- cubic Sr$_2$RhTaO$_6$ (Fm$\bar{3}$m, No. 225): r2SCAN gap slope with pressure 22.8 meV/GPa, theoretical gap slope with log volume -4.31 eV, theoretical least direct gap slope with log volume -4.37 eV, hydrostatic bulk modulus 189 GPa